monoclinic K2RuBr6 [#12] by r2SCAN+rVV10 → theoretical minimum vertical gap between the valence and conduction bands 0.43 eV